First-principles data

## K3BiO (space group P1), interstitial H
the study of a defect (r2SCAN, against HSE06's band edges) results
defect's formation energy in mid-gap, under the growth that favours it: 0.98 eV

## intermetallic SrThPd6 (space group P4/mmm, No. 123)
r2SCAN results
shear modulus: 48 GPa
Young's modulus: 125 GPa